DFT results

Task: estimate the r2SCAN+rVV10 shifted to the HSE06 gap result for Ba2InUS6 in P21/c.
Answer: calculated E_onset − E_g 0.70 eV, photon energy hν at the 10 per micron onset of direct absorption 3.42 eV, optical absorption coefficient for vertical transitions at a wavelength of 589 nm 0.00 per μm and maximum theoretical PV efficiency for a 0.5-micrometer-thick absorber (direct absorption only) 4.7 %

Q: What does r2SCAN+U shifted to the HSE06 gap give for CdNi2AsO6 in P1?
A: The calculated E_onset − E_g is 0.03 eV, the photon energy hν at the 10 per micron onset of direct absorption is 2.13 eV, the optical absorption coefficient for vertical transitions at a wavelength of 589 nm is 4.3 per μm and the maximum theoretical PV efficiency for a 0.5-micrometer-thick absorber (direct absorption only) is 20.1 %.